* PdSiTe (Pca21), +3% biaxial strain in the (100) plane: r²SCAN longest Te bond length in the first coordination shell 2.940 Å, strain along the (100) plane normal -1.706 %
* BiSbP$_{2}$Te$_{6}$ (Cm), -3% (100) biaxial strain: r2SCAN+D3(BJ) longest Te bond length in the first coordination shell 3.074 Å, strain along the (100) plane normal 2.308 %
* W2MoS4Te2 (Cm), -1% uniaxial strain along [010]: r2SCAN+D3(BJ) longest Te bond length in the first coordination shell 2.720 Å, mean lateral strain ε$_{lat}$ 0.220 %
* Rb2TeSeS4 (P1), -1.2% uniaxial strain along [001]: HSE longest Te bond length in the first coordination shell 2.872 Å, mean lateral strain ε$_{lat}$ 0.522 %
* Ga$_{2}$SeTe$_{2}$ (Imm2): HSE longest Te bond length in the first coordination shell 2.670 Å
* SnPbTeSe (Pmm2), uniaxial [100] strain of -0.5%: HSE longest Te bond length in the first coordination shell 3.297 Å, mean lateral strain ε$_{lat}$ 0.173 %
* La$_{4}$GeAsTe$_{2}$ (P2/m), +0.5% (010) biaxial strain: r²SCAN longest Te bond length in the first coordination shell 3.342 Å, strain along the (010) plane normal -0.350 %
* MnTlAgTe$_{2}$ (F222): HSE longest Te bond length in the first coordination shell 2.829 Å